Simulation summary

LDA predicts that a 2D sheet of HfZrSeSO4 (remark: doubtful) has an E_vac − E_CBM of 4.38 eV.

PBE gives TiN(001) (thickness t = 12.6 Å) (remark: doubtful: it includes the strain energy of another functional's geometry) a surface formation energy of 1.13 J m⁻².

LDA predicts that a chlorine atom occupying an oxygen lattice site (Cl_O) (site 1 of 8) in Hf2ZrTiO8 [Pm] (1 in every 16 substituted) (remark: doubtful: it includes the strain energy of another functional's geometry) has a substitution energy of 4.02 eV.

LDA gives a phosphorus atom occupying a carbon lattice site (P_C) in TiMo3C2N2 [P-3m1] (25% P-doped) a D(E) averaged from about 0.4 eV below to about 0.4 eV above EF of 0.374 states/eV per atom.

PBE predicts that the (110) surface of Na2Te [Fm-3m] (10.2 Å film) has a calculated direct gap Eg,dir of 2.150 eV.

PBEsol gives a niobium atom occupying a titanium lattice site (Nb_Ti) (5-fold site) in Pb3ZrTi2O9 [Pm] (1 in every 4 substituted) (remark: doubtful) a total magnetic moment per cell of 0.332 μ_B and a largest on-site spin moment of 0.084 μ_B.

r²SCAN+D4 predicts that a 2D sheet of Sb4SSeTe4 [Pm] (2-layer slab) has a calculated direct gap Eg,dir of 0.515 eV.

PBE+D3(BJ) predicts that a 2D sheet of Sb2Se3 [Pnma] (3-layer slab) has an E_vac − E_CBM of 4.22 eV. As measured, Sb2Se3 (Pnma) has an electron affinity of 4.15 eV.

PBEsol gives Mg2Zn3O5 [R3m] a formation energy of -1.96 eV per atom.

PET-OMat-S (machine-learned potential) predicts that NbIrGe(010) [Pnma] (thickness t = 7.8 Å) has a surface formation energy of 2.07 J m⁻².

PET-MAD-S 1.6 (machine-learned potential) gives Mg3AsSb [Pmm2] a V/N of 26.3 Å³ per atom.

MACE-MPA-0 (machine-learned potential) gives Sn2Ge2TeSe3 [Cm] (remark: doubtful: the cell and its end members may not have kept one structure) a mixing energy relative to SnGeTe2 and SnGeSe2 in the Cm structure of -0.132 meV atom⁻¹.